First-principles data

Within rev-vdW-DF2, SiClF₂ adspecies on the Si termination of C54 TiSi₂(111) is found to have a minimum adsorbate–surface Si–Ti distance of 2.62 angstrom, a shortest bond from adsorbate Si to surface Si of 2.90 angstrom, a length of the longest F-Si bond within the adsorbed species of 1.63 angstrom and a Si-Cl bond length of the adsorbed species of 2.12 angstrom.
surface-bound SiBr₂Cl on (210)-oriented TiSi (silicon termination, axial lengths b < c < a) was studied in rev-vdW-DF2 (remark: some starts fell apart, so it may be short-lived), where its minimum adsorbate–surface Si–Ti distance equals 2.49 angstrom, its minimum adsorbate–surface Br–Ti distance equals 2.65 angstrom, its Cl-Si bond length of the adsorbed species equals 2.10 angstrom and its Si-Br bond length of the adsorbed species equals 2.47 angstrom.